- rhombohedral SrSn2As2 (R-3m), (11-20) slab, 6.3 Å slab: PET-MAD-S 1.6 (machine-learned potential) surface formation energy 0.56 J m-2
- trigonal HfZr2SiC4 (P3m1), (11-20) slab, 5.2 Å slab: vdW-DF2 (remark: doubtful: it includes the strain energy of another functional's geometry) surface formation energy 1.54 J m-2
- Cd3HgS3Se (Cm), (010) surface, 10.4 Å film: HSEsol (remark: doubtful: it includes the strain energy of another functional's geometry) surface formation energy 0.34 J m-2
- tetragonal Co2PdSi2 (P4/mbm), (100) slab, 13.2 Å slab: vdW-DF-C09 (remark: doubtful: it includes the strain energy of another functional's geometry) surface formation energy 2.79 J m-2
- orthorhombic MgGaNO (Pca21), (100) slab, 5.6 Å slab: PBEsol surface formation energy 1.50 J m-2
- trigonal Ti2CoNi2Si4 (P3m1), (11-20) slab, 3.8 Å slab: r²SCAN surface formation energy 2.08 J m-2
- Y8IrZn2 (C2/m), (110) surface, 4.8 Å film: PBEsol surface formation energy 1.05 J m-2
- Cu2Al3 (P-3m1), (11-20) surface, 6.1 Å film: CHGNet 0.3.0 (machine-learned potential) surface formation energy 0.74 J m-2
- perovskite gadolinium orthochromite, (001) slab, 10.5 Å slab: HISS (remark: not the ground state; doubtful: it includes the strain energy of another functional's geometry) surface formation energy 1.77 J m-2
- CsVO3 (Pbcm), (010) surface, 18.2 Å film: LDA surface formation energy 0.35 J m-2
- tetragonal Ti4Nb4Rh (I4/mmm), (110) slab, 13.6 Å slab: rev-vdW-DF2 (remark: doubtful: it includes the strain energy of another functional's geometry) surface formation energy 2.30 J m-2
- monoclinic PdAuBi4 (P21/c), (010) slab, 10.2 Å slab: r²SCAN surface formation energy 0.35 J m-2
- PdNiCu4 (P4/mmm), (101) surface, 10.2 Å film: WC (remark: doubtful: it includes the strain energy of another functional's geometry) surface formation energy 2.33 J m-2
- rhombohedral Mg2Sc2Pt3 (R-3m), (11-20) slab, 9.1 Å slab: r²SCAN surface formation energy 1.33 J m-2
- Ba3In2Bi4 (C2/m), (010) surface, 7.4 Å film: PBEsol surface formation energy 0.53 J m-2
- Ta2AlC MAX phase (P63/mmc), (10-10) slab, 5.3 Å slab: PET-OMat-S (machine-learned potential) surface formation energy 2.63 J m-2
- orthorhombic IrGeP (Pmn21), (010) slab, 10.8 Å slab: PET-OMat-S (machine-learned potential) surface formation energy 1.79 J m-2
- monoclinic GaAl2P2Sb (Cm), (010) slab, 10.0 Å slab: r2SCAN+SOC surface formation energy 0.76 J m-2
- tetragonal MnCo3Al4 (P4/mmm), (110) slab, 6.0 Å slab: PBEsol surface formation energy 2.36 J m-2
- tetragonal RuIr8 (I4/mmm), (110) slab, 22.9 Å slab: HISS (remark: doubtful: it includes the strain energy of another functional's geometry) surface formation energy 3.66 J m-2
- monoclinic Ta5WC6 (C2/m), (110) slab, 8.9 Å slab: r2SCAN+SOC (remark: doubtful: it includes the strain energy of another functional's geometry) surface formation energy 2.40 J m-2
- Ag8In3 (C2/m), (100) surface, 13.5 Å film: r2SCAN+D3(BJ)-ATM+SOC (remark: doubtful: it includes the strain energy of another functional's geometry) surface formation energy 1.18 J m-2
- trigonal PtCu2 (P-3m1), (10-10) slab, 6.9 Å slab: HSE06 (remark: doubtful: it includes the strain energy of another functional's geometry) surface formation energy 1.83 J m-2
- tetragonal SrPt2GaAl (I-4m2), (100) slab, 6.3 Å slab: TM (remark: doubtful: it includes the strain energy of another functional's geometry) surface formation energy 1.26 J m-2